DFT results

We ran PBEsol+U+SOC on PtTbAs (F-43m) and found that its total magnetic moment per atom is 1.98 μB/atom.
When Co7Ti (P-6m2) (+1.5% equibiaxial strain in (0001), other strain components zero) is calculated with GGA-PBEsol (remark: doubtful), the total magnetic moment per atom is 1.06 μB/atom.
When CoRh2Se4 (C2/m) is calculated with r2SCAN meta-GGA, the total magnetic moment per atom is 0.41 μB/atom.
We ran sX-LDA on NpF4 (neptunium tetrafluoride) (I4_1/amd) and found that its total magnetic moment per atom is 0.60 μB/atom.
We ran MVS on Ga3Co2Fe (P4/mmm) (remark: doubtful: the cells may be in different spin or electronic states, so their differences needn't come from the stated change) and found that its total magnetic moment per atom is 0.54 μB/atom.
We ran GGA-PBEsol on Al3Co6MoHf2 (P4/mmm) (+3.6% (001) biaxial strain) and found that its total magnetic moment per atom is 0.30 μB/atom.
When GaFeMn6O2 (Fm-3m) is calculated with r2SCAN meta-GGA, the total magnetic moment per atom is 2.39 μB/atom.
When Sr2FePbO6 (I4/m) is calculated with vdW-DF-cx (remark: not the ground state), the total magnetic moment per atom is 0.31 μB/atom.
When Co5IrMo2 (Amm2) is calculated with GGA-PBEsol, the total magnetic moment per atom is 0.19 μB/atom.
When OsCsBr6 (R-3m) (pressurized to 4 GPa) is calculated with N12-SX, the total magnetic moment per atom is 0.37 μB/atom.
When MnSc2TeO8 (Cmmm) (FM) is calculated with PBEsol+SOC, the total magnetic moment per atom is 0.25 μB/atom.
We ran r2SCAN meta-GGA on WRh2Co (Ama2) and found that its total magnetic moment per atom is 0.28 μB/atom.
When Co2RhSc3 (I4/mmm) is calculated with BEEF-vdW, the total magnetic moment per atom is 0.05 μB/atom.
We ran LAK on AuCuFe2O4 (P-6m2) (+2.4% biaxial strain in the (0001) plane) and found that its total magnetic moment per atom is 1.25 μB/atom.
When CoMn2S2O4 (Cm) (+1.6% uniaxial strain parallel to [010]) is calculated with r2SCAN+rVV10, the total magnetic moment per atom is 0.74 μB/atom.
When NiFeBaP2O8 (R3) is calculated with r2SCAN meta-GGA, the total magnetic moment per atom is 0.46 μB/atom.